DFT results

* rutile vanadium(IV) oxide(100) surface (P4_2/mnm), 4.6 Å thick film: PBE+U (remark: doubtful) work function Φ 5.37 eV; vs expt.: VO2 (P21/c): work function 4.81 eV
* MgPb, (100)-oriented film, ~11 Å thick, indexed on the ordered crystal's axes: PBEsol work function Φ 3.82 eV